orthorhombic Cu2SrO3 (Pmmn, No. 59) was studied in r²SCAN, where its DOS within ~0.4 eV of EF equals 0.294 states/eV per atom.

trigonal Zr3HfSTe7 (P3m1, No. 156) (at a pressure of 3 GPa) was studied in LDA, where its DOS within ~0.4 eV of EF equals 0.342 states/eV per atom.